Simulation summary

| formula | symmetry | system | functional | remark | theoretical E_gap [eV] |
|---|---|---|---|---|---|
| La3Pt2Si4 (001) surface | C2/m | 8.3-Å-thick slab | hybrid DFT (HSE06) | - | 0.00 |
| Ba2H3I (11-20) surface | P-3m1 | 11.1-Å-thick slab | hybrid DFT (HSE06) | - | 3.28 |
| TiMnSb (100) surface | P4/nmm | 10.2-Å-thick slab | BLYP | doubtful | 0.00 |
| LaCoNiP2 | - | (100) slab, ~8 Å thick | DFT (r2SCAN) | - | 0.00 |
| TiNb5Co6 | Immm | - | WC | - | 0.00 |
| RhNi3 (100) surface | I4/mmm | 5.3-Å-thick slab | hybrid DFT (HSE06) | - | 0.00 |
| In3AsS3 (010) surface | Cm | 8.1-Å-thick slab | hybrid DFT (HSE06) | - | 2.36 |
| ScTiPt | P-62m | - | hybrid DFT (HSE06) | - | 0.00 |